Q: What does r²SCAN+rVV10 give for P substituting for Se (P_{Se}) in Mo₂S₂SeTe in P3m1 (1 out of 4)?
A: The calculated width of the largest electronic gap close to E_F is 0.318 eV and the calculated E_LUMO − E_HOMO is 0.000 eV.

Q: What does GFN1-xTB (tight binding) give for ordered Sn₀.₀₆₂₅Ge₀.₀₆₂₅Si₀.₈₇₅ in R3?
A: The Voigt–Reuss–Hill shear modulus is 42.22 GPa, the Young's modulus (Voigt–Reuss–Hill average) is 107.4 GPa, the single-crystal elastic constant C11 is 129.8 GPa, the single-crystal elastic constant C12 is 48.26 GPa, the single-crystal elastic constant C13 is 53.21 GPa and the single-crystal elastic constant C33 is 136.7 GPa.